At the DFT (PBEsol) level, diffusion of the interstitial N along the (112)[1-10] symmetric tilt grain boundary in C11b MoSi2 (remark: not checked against measurements) shows an activation energy for migration along [1$\bar{1}$0] of 0.52 eV, an activation energy for migration along [11$\bar{1}$] of 0.83 eV, a lowest activation energy for migration along the boundary minus that in the bulk of -0.42 eV and a migration barrier in the easiest direction minus the bulk's, plus the segregation energy of -1.63 eV.

At the transition-state theory on HSE06-D3(BJ)//r2SCAN+rVV10 level, the reaction O-GeCl3* + H2O → O-GeCl2(OH)* + HCl (co-reactant's ligand exchange; following O-H* + GeCl4 → O-GeCl3* + HCl; the grafted Ge is bonded to one O of the surface) on α-cristobalite SiO$_2$(101) at a hydroxyl coverage of 4.9 nm⁻² (one OH per silanol Si) (calculated in a cell of 1.63 square nanometers) (remark: r2SCAN+rVV10 missed its lab check on barriers) shows a lg(r/s⁻¹) per vacant site for reaction from the gas phase at 100 °C and 1 Torr of -1.6, a lg(r/s⁻¹) per vacant site for reaction from the gas phase at 200 °C and 1 Torr of -1.2, a lg(r/s⁻¹) per vacant site for reaction from the gas phase at 300 °C and 1 Torr of -1.0, a lg(r/s⁻¹) per vacant site for reaction from the gas phase at 400 °C and 1 Torr of -0.8, a lg(k/s⁻¹) for passage over the barrier from the adsorbed state at 100 °C of 0.2 and a lg(k/s⁻¹) for passage over the barrier from the adsorbed state at 200 °C of 2.4.

At the optB88-vdW//rev-vdW-DF2 level, CN on Al/Co-terminated CoAl(110) at an initial Al adatom coverage of 14.3 × 10¹⁴ cm⁻² (0.91 nm² of surface per periodic cell) (remark: the same calculation in rev-vdW-DF2 missed its lab check on clean surfaces) shows an E$_f$ [CH$_4$(g)/NH$_3$(g)/H$_2$(g) reference] of 1.75 eV and an adsorption energy difference from the bare surface (positive if weaker) of 0.17 eV.

According to HSE06-D3(BJ)//r2SCAN+rVV10, the etch step (*N)2(*NH)Si(OH) + HF(g) + H2O(g) → (*N)2(*NH)SiF + H2O(g) + H2O(g) (HF replacing OH, with H2O as the proton's relay) on (0001)-oriented β-Si$_3$N$_4$ covered by OH and NH species at respective areal densities of 6.0 and 6.0 per nm² (computational cell spanning 1.50 nm² in the surface plane) (remark: one edge is a state of the slab's back; the surface is metastable, as it has a lower form) has a calculated thin-slab energy gap before the reaction step, taking surface states into account of 5.02 eV, a highest occupied level of the slab relative to the vacuum level before reaction of -7.26 eV, a pre-reaction lowest unoccupied energy level of the slab with respect to vacuum of -2.24 eV, a calculated electronic band gap of the thin slab model at the end of the step, including surface states, with any evolved gas removed of 4.99 eV, a highest occupied energy level of the slab relative to vacuum after the reaction step and removal of any gaseous product of -7.23 eV and an E$_{LUMO}$ − E$_{vac}$ of the slab (after the step, any gaseous product desorbed) of -2.23 eV.

According to DD-r2SCAN, a gold atom occupying a gallium lattice site in β-gallium(III) oxide [#12] (6-fold O-coordinated Ga site, mean distance 2.00 Å, total magnetic moment 0 μB for q = +2 and 1 μB for q = +1) (remark: such values missed their lab check) has an E$_{em}$^vert (e⁻ capture, initial q = +2) of 2.26 eV and an E$_{abs}$ for electron photoemission to the conduction band from q = +1 (vertical) of 5.01 eV.

At the hybrid DFT (HSE06) level, lutetium palladium telluride (Lu$_7$Pd$_2$Te$_2$) [#44] (r2SCAN-optimized geometry with lattice parameters a < c < b) shows a specific Sharvin conductance, (111) plane of 0.420 ×10¹⁵ S/m².

According to r2SCAN+rVV10, the TiN/o-Hf$_{0.5}$Zr$_{0.5}$O$_2$/TiN stack in short circuit ((001)-oriented Pca2_1 film, N-terminated (111) electrodes) (6 cation planes thick, ordered alloy, rock-salt TiN strained to the film, abrupt single-domain model, polarization relative to cubic fluorite, planes numbered from the interface the polarization points away from) (remark: not checked against measurements; an electrode reconstructed) has an average atoms-in-molecules (AIM) charge per cation in cation layer 1 of 2.62 e, an average atoms-in-molecules (AIM) charge per cation in cation layer 2 of 2.66 e, an average atoms-in-molecules (AIM) charge per cation in cation layer 3 of 2.67 e, an average atoms-in-molecules (AIM) charge per cation in cation layer 4 of 2.67 e, an average atoms-in-molecules (AIM) charge per cation in cation layer 5 of 2.67 e and an average atoms-in-molecules (AIM) charge per cation in cation layer 6 of 2.59 e.

According to rev-vdW-DF2, the CHCHCCC* fragmentation step giving C$_2$H$_2$* + CCC* on a CoSi$_2$(110) slab with an Co/Si mixed termination (remark: a much lower path may exist) has a C···C distance in the TS, breaking bond of 2.19 Å, a modulus of the imaginary harmonic frequency of the transition structure on a rigid slab of 261 cm-1, a q$_{ads}$(TS), net Bader charge of -2.79 e and a zero-point energy correction to the forward activation energy of -0.11 eV.

At the r2SCAN with half a core hole level, an O atom (of a hydroxyl; neighbours Ga at 1.86 Å (which has 4 O), Ga at 1.90 Å (5 O); H at 0.983 Å; 0.98 Å from the defect) at interstitial H (charge +1; as a hydroxyl; nearest metals Ga at 2.4 Å, Ga at 2.6 Å, Ga at 2.6 Å, Ga at 2.8 Å and Ga at 3.4 Å) in amorphous Ga-Zn oxide (Ga:Zn = 5:1) (1 eV broadening, energy scale calibrated to ZnO's measured peak) (remark: not checked against measurements; a learned potential made the glass; includes a lasting rearrangement of the glass) shows a peak photoabsorption cross section in the single-peaked O K-edge spectrum of 1.54 Mb.

At the HSE06-D3(BJ)//r2SCAN+rVV10 level, the ligand transfer F* + Al(CH3)3 → CH3* + AlF(CH3)2, which hands CH3 to a top Hf atom (originally bonded to 6 F; already with 1 CH3 in place of as many F) on HfF$_4$ surface with (100) orientation (simulation cell with a 1.52 nm² cross-section parallel to the surface) (remark: not checked against measurements) shows an adsorption energy of the reactant in the initial state, negative when bound of -1.10 eV, an energy of the adsorbed product state with respect to the separated reactants of -1.25 eV and a ΔE (separated reactants → separated products, most stable surface structure found) of 0.44 eV.

According to r2SCAN ΔSCF, an O atom (neighbours Ga at 1.83 Å (which has 4 O), Ga at 1.87 Å (4 O), In at 2.00 Å (5 O)) in a-In–Ga–Zn–O with cation ratio In:Ga:Zn = 2:3:1 (melt-quench model no. 4, without defects) (remark: not checked against measurements; a learned potential made the glass) has an O 1s core-level binding energy shift relative to the O average in the defect-free film of 0.50 eV.

According to DD-r2SCAN, a gold atom occupying a zirconium lattice site in monoclinic zirconium dioxide (net magnetization 0 μB (q = -1), 1 μB (q = -2)) (remark: the host also self-traps holes; such values missed their lab check) has an E$_{em}$ for hole capture at q = -2 (vertical, if radiative) of 2.25 eV and a vertical absorption energy for exciting a valence band electron to the defect at charge -1 of 4.99 eV.

According to harmonic transition-state theory on rev-vdW-DF2, the reaction CuI* → Cu* + I* on Al/Cu-terminated θ-CuAl2(101) (remark: this method missed its lab check on barriers) has a log₁₀ of the forward rate constant k$_f$ (s⁻¹) at 200 °C of 11.8, a log₁₀ of the forward rate constant k$_f$ (s⁻¹) at 300 °C of 11.8, a log₁₀ of the forward rate constant k$_f$ (s⁻¹) at 400 °C of 11.9, a log10 of the reverse reaction rate per site in s⁻¹ at unit coverages and 300 °C of 11.1 and a log10 of the reactive sticking probability at 300 °C of 0.0.

At the rev-vdW-DF2 level, the band of the umbrella of CH3 bonded to C (mixed with the bend of CH bonded to two C and Ru; C-C stretch of CH bonded to two C and Ru; one mode per cell) at the reacting site after the step O-H* + Ru(EtCp)(dmpd) → O-Ru(EtCp)* + Hdmpd (dmpd = 2,4-dimethylpentadienyl) on hydroxylated m-HfO$_2$($\bar{1}$11) surface (OH coverage: 2.3 nm⁻² terminal, 2.3 nm⁻² bridging) (cell covering 1.3 square nanometres) (remark: not checked against measurements; the product may have lower forms) shows an infrared intensity per cell for polarization perpendicular to the surface of 0.5 km/mol.

According to DFT (LDA), Ca+Zr co-substituted rocksalt Al$_{0.75}$Sc$_{0.25}$N (cation-site fractions: 8.33% Ca, 8.33% Zr) (zero external stress, random alloy modelled by one Al$_{28}$Sc$_{12}$Zr$_4$Ca$_4$N$_{48}$ SQS) (remark: not checked against measurements) has a lattice parameter a of 4.263 Å.

According to DFT (r2SCAN), an O atom (bonded to 3 In and 1 Zn; 3.42 Å from the defect) at an O vacancy (charge 0; the missing O was bonded to 4 In; nearest metals In at 1.8 Å, In at 2.1 Å, In at 2.2 Å, In at 2.8 Å and In at 3.5 Å) in amorphous In-Ga-Zn oxide (In:Ga:Zn = 4:1:1) (remark: not checked against measurements; a learned potential made the glass; includes a lasting rearrangement of the glass; with the core hole its sign may differ) has an initial-state O 1s core-level binding energy shift relative to the O average in the defect-free film of -0.26 eV and an initial-state O 1s core-level shift (CLS) from the same atom's binding energy in the pristine structure of -0.12 eV.

At the PBE0-D3(BJ)/SMD//B3LYP-D4 level, the aqueous cleavage of the Si-O bond of Si(SiH3)3-OH (a cluster model of silicon) by water (helped by H3PO4) (with 3 extra water molecules treated explicitly, 1 mol L⁻¹ etchant, direct pathway involving no adduct) (remark: this method missed its lab check; the change with temperature is unreliable) shows a log10 of the Eyring rate constant per bond (s⁻¹) at 80 °C and 1 M etchant of -0.3 and a log10 of the Eyring rate constant per bond (s⁻¹) at 160 °C and 1 M etchant of 0.2.

According to PBEsol with spin-orbit coupling, ML NbOBr$_2$ (structure type: NbOI$_2$) (ε$_{xx}$ = ε$_{yy}$ = -1%, geometry optimized from a polar structure) (remark: not checked against measurements) has a valence band maximum relative to the vacuum above (at 0.58 of the way from X to S) of -5.674 eV and an E$_{CBM}$(Y) − E$_{vac}$ (top side) of -4.914 eV.

At the HSE06 (relaxed in HSE06) level, the Cl_O defect in a-In-Ga-Zn-O with a cation ratio of In:Ga:Zn = 10:1:1 (O site, originally CN = 3 with r(O–Ga) = 1.86, 1.87 Å and r(O–Zn) = 1.97 Å) (remark: a learned potential made the glass; not checked against measurements; one site in one model) shows a reaction energy for filling the oxygen vacancy with ½Cl$_2$ (charge state 0 → +1, Fermi level at the CBM, negative if favorable) of -3.22 eV and a reaction energy for filling the oxygen vacancy with ½Cl$_2$ (charge state +2 → +1, Fermi level at the CBM, negative if favorable) of -1.41 eV.

At the r2SCAN+rVV10 level, wurtzite Al$_{0.67}$Sc$_{0.33}$N with 8.33% of the anions replaced by As (zero external stress, random alloy modelled by one Al$_{32}$Sc$_{16}$N$_{44}$As$_4$ SQS) shows a mean Bader net atomic charge on aluminum of 2.48 e, a mean Bader net atomic charge on scandium of 1.86 e, a mean Bader net atomic charge on nitrogen of -2.30 e and a mean Bader net atomic charge on arsenic of -1.99 e.

According to harmonic transition-state theory on optB88-vdW//rev-vdW-DF2, the reaction Al(CH3CH(CH2)CH3)(MeCp)* → Al(MeCp)* + CH3CH(CH2)CH3* on Al-terminated D023-ZrAl3(110) (remark: the same calculation in rev-vdW-DF2 missed its lab check on barriers; the saddle has no imaginary mode on a rigid slab) has a log₁₀ of the forward rate constant k$_f$ (s⁻¹) at 200 °C of 10.1, a log₁₀ of the forward rate constant k$_f$ (s⁻¹) at 300 °C of 10.5, a log₁₀ of the forward rate constant k$_f$ (s⁻¹) at 400 °C of 10.7 and a log10 of the reverse reaction rate per site in s⁻¹ at unit coverages and 300 °C of 8.9.

According to DFT (PBEsol), rutile TiO2 with 3 Ta for Ti and 1 Li for Ti in 16 formula units (lowest arrangement found, stress-free, space group Cm) (remark: not checked against measurements; the rutile cell can't hold a distortion that may lower it) has a frequency of the lowest optical mode at Γ in the 48-atom cell without LO-TO splitting of 43 cm-1 and a highest Γ-point optical phonon frequency (48-atom cell, without LO-TO splitting) of 874 cm-1.

According to HSE06 on r2SCAN geometries, an O atom (bonded to 1 In and 2 Ga; 1.79 Å from the defect) at interstitial H (charge +1; as a hydroxyl; nearest metals In at 2.4 Å, In at 2.4 Å, In at 2.7 Å, Ga at 2.7 Å and Ga at 2.9 Å) in amorphous indium-gallium oxide (2:1 In:Ga) (remark: such values missed their lab check; a learned potential made the glass) has a C_Q(¹⁷O) of 4.18 MHz.

According to ωB97M-V//ωB97X-D3(BJ), the vapor-phase protolysis RuOF$_4$ + (CH$_3$)$_3$CNH$_2$ -> RuO((CH$_3$)$_3$CNH)F$_3$ + HF (remark: this method missed its lab check on transition metals' reaction enthalpies) has a molar reaction enthalpy Δ$_r$H at T = 298 K of -99.8 kJ/mol, a molar Gibbs energy change on reaction at 100 °C and a pressure of 1 bar of -89.9 kJ/mol, a molar Gibbs energy change on reaction at 200 °C and a pressure of 1 bar of -86.9 kJ/mol, a molar Gibbs energy change on reaction at 300 °C and a pressure of 1 bar of -84.0 kJ/mol and a molar Gibbs energy change on reaction at 400 °C and a pressure of 1 bar of -81.2 kJ/mol.